First-principles data

Calculations on an In atom (bonded to 5 O at 2.06 to 2.28 Å) (the lower in coupling of 2 such) in glassy In2O3 (sample 4, generated by quenching, no defect introduced) with r2SCAN with semicore states (remark: such values missed their lab check, which had only other elements; a learned potential made the glass) yield a nuclear quadrupole interaction constant C_Q(¹¹⁵In) of -100 MHz.
With HSE06 on r2SCAN geometries, we obtain for an In atom (bonded to 5 O; 3.11 Å from the defect) at an O vacancy holding one H (charge +1; as H on metal; the missing O was bonded to 2 In and 1 Ga; nearest metals Ga at 1.9 Å, In at 2.3 Å, In at 2.6 Å, Zn at 2.8 Å and In at 3.1 Å) in melt-quenched amorphous InGaZnO4 (quench rate 270 K/ps) (remark: such values missed their lab check, which had only other elements; a learned potential made the glass; the sign means little, as η is near 1) a nuclear quadrupole interaction constant C_Q(¹¹⁵In) of 439 MHz.
With HSE06 on r2SCAN geometries, we obtain for an In atom (bonded to 5 O; 3.52 Å from the defect) at an O vacancy holding two H (charge +2; as one H on metal and a hydroxyl; the missing O was bonded to 4 In; nearest metals In at 2.0 Å, In at 2.2 Å, In at 2.3 Å, In at 2.5 Å and Ga at 3.5 Å) in amorphous In-Ga-Zn oxide (In:Ga:Zn = 3:1:2) (remark: such values missed their lab check, which had only other elements; a learned potential made the glass; includes a lasting rearrangement of the glass) a nuclear quadrupole interaction constant C_Q(¹¹⁵In) of -269 MHz.
With DFT (r2SCAN), we obtain for an In atom (with a share of the trapped electrons; neighbours O at 2.12, 2.14, 2.15, 2.21 and 2.25 Å; nearest metal Zn at 3.18 Å; 2.26 Å from the defect) at an O vacancy (charge 0; the missing O was bonded to 4 In; nearest metals In at 1.7 Å, In at 2.3 Å, In at 2.6 Å, In at 2.7 Å and Ga at 3.4 Å) in amorphous multicomponent oxide with In, Ga and Zn cations in a mole ratio of 10:1:1 (remark: such values missed their lab check, which had only other elements; a learned potential made the glass; it may ionize in a larger cell) a nuclear quadrupole interaction constant C_Q(¹¹⁵In) of -92 MHz and a quadrupole asymmetry parameter η of 0.61.